formula, space group, system, functional, remark, result, experimental value
Cd7Te6Br2, P-4m2, -, r2SCAN+rVV10, -, density 5.59 g/cm³; energy above competing phases 25 meV/atom; cohesive energy 2.42 eV/atom, -
pyrochlore Dy2Ti2O7, -, -, r²SCAN, -, static permittivity 221.9, -
Tl4HgI2Cl4, P4/mnc, -, r2SCAN+rVV10, -, volume 30.7 Å³ per atom, -
CaRhH2, P4/mmm, -, isotropic Eliashberg theory in PBEsol, -, superconducting temperature by isotropic Eliashberg theory 0.0 K, -
KCdSn, P63/mmc, -, r2SCAN+rVV10, -, energy of formation -0.14 eV per atom, -
LiMgCdSn, F-43m, "wavelength: 250, thickness: 10", PBEsol, -, least plasma energy over polarisations 6.87 eV; ratio of the second-greatest to the greatest of the three principal plasma energies 1; reflectance at 250 nm 80 %; plasmonic quality −ε1/ε2 at 250 nm 2.93; lightness L* 90; redness a* 0.00, -
Na2Be(CN2)2, Pn-3m, -, PBEsol, without LO-TO splitting, top optical phonon 2267 cm⁻¹, -
stibiotantalite (TaSbO4), -, -, "r2SCAN, of the electrons alone, at long wavelengths", -, refractive index 2.308; birefringence 0.092, "refractive index 2.457 (stibiotantalite, at 589 nm, greatest principal value), size of the birefringence 0.08 (stibiotantalite, single crystal, at 589 nm)"
Pd3ZnIn2, P-3m1, "wavelength: 633, thickness: 10", PBEsol, -, least plasma energy over polarisations 7.74 eV; ratio of the second-greatest to the greatest of the three principal plasma energies 0.99; reflectance at 633 nm 69 %; plasmonic quality −ε1/ε2 at 633 nm 1.62; lightness L* 71; redness a* 23, -
RbKCu2H4, P2/c, -, HSE06, -, calculated least direct gap 2.60 eV, -
HgPt3S4, P21/c, -, r2SCAN+rVV10, -, volume 19.6 Å³ per atom, -
LiCdSb, P63mc, -, r2SCAN+rVV10, -, volume 24.0 Å³ per atom, -
LiCaP, P4/nmm, -, r2SCAN+rVV10, -, calculated Kane energy of the transition across the least direct gap 4.40 eV, -
Cs2CaGeI6, Amm2, -, r2SCAN+rVV10, -, volume 44.0 Å³ per atom, -
CsAlSiSe4, I-4, -, r2SCAN+rVV10, -, volume 30.6 Å³ per atom, -
ReTc3, P-6m2, -, anisotropic Eliashberg theory in PBEsol, -, superconducting temperature by anisotropic Eliashberg theory 8.5 K, -